Computed values

Formula  Space group  System  Functional  Result
Ba3Ti2PbO9  P-3m1, #164  -  GGA-PBEsol  lattice constant a 5.745 Å; lattice constant c 7.056 Å
Sr5Bi3  P6_3/mcm, #193  Ca-for-Sr substitution (3-fold site), 1 in 20  r²SCAN  lattice constant a 9.704 Å; lattice constant c 7.569 Å; mean distance from the doped site to its 3 nearest neighbours 3.297 Å; change in volume per atom -0.636 %